Simulation summary

At the DFT (r2SCAN) level, F_i in low-density a-InGaZnO$_{4}$ (ρ = 5.24 g/cm³) (Q = -1, fluoride ion, CN = 2, F–Ga/F–Zn distances 1.85/2.17 Å) (remark: a learned potential made the glass) shows a highest harmonic wavenumber of the defect's atoms, with the host held of 480 cm-1 and a Bader charge of that F of -0.80 e.